PBEsol at r²SCAN's lattice gives a defect pair of the La vacancy and a Si-on-Al substitution (V_La–Si_Al) in rhombohedral perovskite lanthanum aluminum oxide (charge -2, C1 symmetry, atom: the defect's Si, with 6 O as neighbours) a largest wavenumber from the one-atom partial Hessian (rest of the lattice frozen) of 480 cm⁻¹.
optB88-vdW//rev-vdW-DF2 gives SiHI2 adsorbed on Co/Si-terminated CoSi(100) precovered with 1.9 (EtCp) per nm² (in-plane cell area 1.56 nm²) (remark: the same calculation in rev-vdW-DF2 missed its lab check on clean surfaces) a formation energy relative to HI(g), SiH4(g) and H2(g) of -3.56 eV.
ωB97M-V//r²SCAN+rVV10 gives the ligand transfer Cl* + Hacac → acac* + HCl, which hands acac to a top Ga atom (originally bonded to 3 N and 2 Cl) on GaN(0001), with three Cl for every four top Ga atoms (1.05 nm² cell) (remark: r2SCAN+rVV10 missed its lab check on barriers; a higher saddle may lie on the way; includes a rearrangement after desorption; other bonds change too; the polar slab has an unscreened field) a maximum energy climb along the path through desorption, from any state to a later one of 0.70 eV.
transition-state theory with Eckart tunneling on ωB97M-V//ωB97X-D3(BJ) predicts that the gas-phase ligand exchange Ir(EtCp)(CO)2 + Al(CH3)3 → Ir(CH3)(CO)2 + Al(EtCp)(CH3)2 (remark: not checked against measurements) has a log10 k_HPL at 100 °C (k in cm³/molecule/s) of -32.8, a log10 k_HPL at 200 °C (k in cm³/molecule/s) of -28.6, a log10 k_HPL at 300 °C (k in cm³/molecule/s) of -26.3 and a log10 k_HPL at 400 °C (k in cm³/molecule/s) of -24.7.
RPBE//rev-vdW-DF2 gives CH3F/RuAl(110) with mixed Al/Ru termination (remark: the same calculation in rev-vdW-DF2 missed its lab check) a binding energy to the surface (negative if bound) of 0.10 eV and a formation energy relative to CH4(g), HF(g) and H2(g) of 1.31 eV.
ωB97M-V/SMD//B3LYP-D4 predicts that the aqueous Si(OH)2F-OSi(OH)3 + HF2⁻ reaction (Si–O cleavage, SiO2 cluster model) (4 additional explicit water molecules, 1 M etchant, associative mechanism) (remark: this method missed its lab check; the vibrations don't confirm a saddle) has an electronic energy of TS2 (Si-O bond cleavage and H transfer) relative to the separated reactants of -49.1 kJ mol⁻¹.
PBEsol on HSE06 geometries predicts that a defect pair of the O vacancy and a B-on-Mg substitution (V_O–B_Mg) in magnesia (charge 0, spin 1/2, about Cs symmetry, nucleus: O with 1 B at 1.50 Å and 5 Mg at 2.09 to 2.40 Å, 1.5 Å from the atom with the most spin, mean of 2 alike) has an isotropic ¹⁷O hyperfine constant A_iso of -21.5 MHz, a uniaxial hyperfine constant b of the oxygen-17 nucleus (A∥ = a + 2b) of -5.58 MHz, a nuclear quadrupole coupling constant of ¹⁷O of -3.84 MHz and a site spin magnetisation (Voronoi-cell integration) of 0.030 electrons.
rev-vdW-DF2 predicts that the reaction Rh(cod)(Cp)* + O* → Rh(cod)* + cyclo[CH(O)CHCHCHCH]* on Rh(100) (cod: 1,5-cyclooctadiene) (remark: this method puts whole depositions too far uphill) has an energy change of the surface reaction, each species adsorbed on its own of -1.74 eV.
RPBE on r²SCAN geometries gives Sb migration by the vacancy mechanism in ZrSi2 in Cmcm (on Si's site, paired with a vacancy of Si, axes c < a < b) (remark: not checked against measurements) a solute–vacancy binding enthalpy at 0 K (positive when the pair is bound) of 0.20 eV.
DFT (r2SCAN) gives a V_O filled by one H in amorphous In-W-O, In:W = 5:1 (charge: +1, H–In bonds: 1.90 Å and 1.93 Å, nearest O to H: 2.47 Å) (remark: a learned potential made the glass; this method's wavenumbers just missed their lab check) a maximum harmonic vibrational wavenumber of H of 1440 cm⁻¹ and a q_Bader(H) of -0.46 e.
rev-vdW-DF2 gives the reaction Ir(cod)(Cp)* → Ir(cyclo[CCHCHCHCH])(cod)* + H* on Ir(111) precovered with 7.4 O per nm² (1.61 nm² cell, cod: 1,5-cyclooctadiene) (remark: this method missed its lab check on clean surfaces' barriers; the barrier may be too high, as the path starts above the reactants' lowest state; any barrier to entering the layer is left out) an E_TS − E(gas-phase reactant) of -0.64 eV.
ωB97M-V//r²SCAN+rVV10 predicts that SiH2(NEt2)2 adsorbed on bare GaAs(110) (not dissociated, surface concentration 0.55E14 cm-2) (remark: the same calculation in r2SCAN+rVV10 missed its lab check) has a ΔE_ads (negative means binding) of -1.23 eV.
DFT (r2SCAN) predicts that a defect pair of the vanadium vacancy and B in an interstitial position (Vac_V–B_i) in vanadium disilicide in P6222 (in a hole beside the vacant site) (remark: not checked against measurements) has a formation energy relative to that of off-center B on V's site of -0.96 eV, a defect formation energy relative to the lowest-energy B site at the V-rich limit where a native defect becomes spontaneous of 3.83 eV, a defect formation energy relative to the lowest-energy B site at the Si-rich limit where a native defect becomes spontaneous of 0.00 eV and a formation energy relative to the most stable B site, at the midpoint of the chemical potential range of 1.30 eV.
RPBE//rev-vdW-DF2 gives the reaction Ti(CH3CH(CH3)O)2* → Ti(CH3CH(CH3)O)(CH3C(CH3)O)* + H* on Si/Ti-terminated Ti5Si3(0001) (remark: this method puts whole depositions too far uphill; the program warned about an electronic state) an energy change of the surface reaction, each species adsorbed on its own of -0.55 eV.
DFT (r2SCAN) predicts that Al on Zr's site next to C on O's site in monoclinic ZrO2 in P21/c (charge +2, at a 3-fold site of O, C1 symmetry, atom: the defect's C, with 2 O, 1 Al and 1 Zr as neighbours) has a largest wavenumber from the one-atom partial Hessian (rest of the lattice frozen) of 997 cm⁻¹, a single-atom vibrational frequency along the axis of intermediate stiffness with all other atoms frozen of 835 cm⁻¹ and an Einstein wavenumber along the softest principal axis (all other atoms fixed) of 489 cm⁻¹.
DFT (PBEsol) gives the (01-12) surface of Co in P63/mmc (16.0 Å slab, relaxed in the 1×1 cell, cut between atomic planes 0.97 Å apart) an electron work function of 4.62 eV. In the lab, Co (phase not stated) shows a work function of 5 eV (typical literature value).